Calculated properties

DFT-r2SCAN predicts that Ba3Tl2P4 (space group C2/c) has a computed E_gap of 0.9 eV.

DFT-r2SCAN gives Sr₂Zn₂HfN₄ (space group R-3m, No. 166) a cell volume per atom of 14 Å³ per atom.

DFT-r2SCAN predicts that MgMnNbVO₆ (space group R3, No. 146) has a magnetization M of 0.3 μ_B/atom.

DFT-HSE06 predicts that PbSnS2 (space group Pmn21) has a computed E_gap of 0.2 eV. In experiments on PbSnS2 (Pnma), the optical gap is 1.05 eV.

DFT-r2SCAN predicts that LiAgPb₂F₆ (space group P2₁/c, No. 14) has a magnetization M of 0.0 μ_B/atom.

DFT-r2SCAN gives TaVCr (space group Imma, No. 74) a cell volume per atom of 14 Å³ per atom.

DFT-r2SCAN gives Ca₃SiN (space group Pm-3m, No. 221) a cell volume per atom of 22 Å³ per atom.

DFT-r2SCAN gives UZr₂TaN₄ (space group R3m, No. 160) a ΔE_f of -1.7 eV/atom.